Calculated properties

r2SCAN+rVV10 run on Br-exchanged Ge(100)-(2×1):H (one H per dimer atom) with 4.7 H per nm² converted to Br, 1.28 nm² cell finished: broken back-bond count per simulation cell = 0
r2SCAN+rVV10 run on clean (2×2) adatom-reconstructed Si(111) surface, with rest atoms, after uptake of 11.7 I atoms/nm², 1.53 nm² cell (remark: a rebuilt layer, which a real surface needn't reach) finished: broken back-bond count per simulation cell = 15